Formula & Method & Result \\
\hline
second form of the Σ11(332) GB in copper with an interstitial oxygen impurity in cavity 1 & r2SCAN (relaxing) & grain boundary segregation energy per defect -1.23 eV; grain boundary formation energy 0.213 J/m²; volume expansion per unit boundary area 0.413 angstrom; specific resistance 0.5338 fΩ m² \\
Σ13(510) grain boundary in Mo with C in hole 1 and C in hole 2 and C in hole 3 & PET-MAD (a learned potential) & grain boundary segregation energy per defect -1.45 eV; grain boundary formation energy -1.07 J/m²; volume expansion per unit boundary area 0.497 angstrom \\